Calculated properties

With PBE+D3, we obtain for cubic lanthanum aluminum oxide in Pm-3m an arithmetic mean of the Voigt and Reuss shear moduli of 137.9 GPa, an E_Hill of 333.4 GPa, an E − E(Imma) of 3.05 meV/atom, a Voigt-Reuss-Hill Poisson ratio ν_VRH of 0.209 and a v_L (polycrystal) of 7.606 km/s.